Simulation summary

Li3VS4 (P-43m); BLYP; hole mass (harmonic mean over directions) 2.055 m_e
In₂BiGaO₆ (No. 146); rSCAN (remark: doubtful: it includes the strain energy of another functional's geometry); energy of mixing from In3GaO6 and Bi3GaO6 in the R3 structure 1.003 meV/atom
(101̄0) PdNi surface (No. 166), 3.9 Å film; PBE; surface energy 1.7 J/m²
Ti2SiGe (P21/m), neutral Ti vacancy (site 2 of 4), 32-atom cell, from the pure elements; r2SCAN (remark: doubtful: it includes the strain energy of another functional's geometry); formation energy 3.1 eV
FePI (No. 31), neutral Fe on the P site (FeP), 24-atom cell; PBEsol; largest spin moment on one atom 2.620 μB
ReSTe (F-43m), (001) surface, 10.2 Å film; PBE; surface energy 0.5 J/m²
(1 0 0) K2NiF4-type Rb₂CdCl₄ surface, 13.0 Å film; PBE; calculated smallest direct gap 3.438 eV
CoCu (No. 187); PBE; density of states within about 0.2 eV of the Fermi level 0.962 states/eV per atom; mean Fermi velocity 3.267 10⁵ m/s; spin polarisation near the Fermi level -64.44 %; largest spin moment on one atom 1.625 μB
monteponite (CdO); PBE+D3 (remark: doubtful: it includes the strain energy of another functional's geometry); formation energy -1.0 eV per atom [experimental value: formation enthalpy -1.339 eV/atom (cubic, 298 K)]
(1 0 0) Ga₅P₂As₃ surface (No. 44), 7.9 Å film; PBEsol; electron affinity 4.1 eV
LiMg₇ (No. 187), neutral Mg on the Li site (MgLi), under +0.5% of biaxial strain in the (0001) plane, 48-atom cell; PBEsol; density of states within about 0.4 eV of the Fermi level 0.390 states/eV per atom
PbAl₂HfO₆ (No. 164); HSE06; calculated smallest direct gap 2.838 eV
WN (No. 186), O dopant on a N site (ON), 1 in 18; PBE; density of states within about 0.4 eV of the Fermi level 0.649 states/eV per atom
(0 0 1) NaAsF₆ surface (No. 225), 12.1 Å film; PBEsol+D3; surface energy 0.2 J/m²
(112̄0) Hg₂SSe surface (No. 156), 8.5 Å film; PBE; electron affinity 4.6 eV
ThNi (Pnma); PET-OMat-S (machine-learned potential) (remark: without LO-TO splitting); highest zone-center phonon frequency 166 cm⁻¹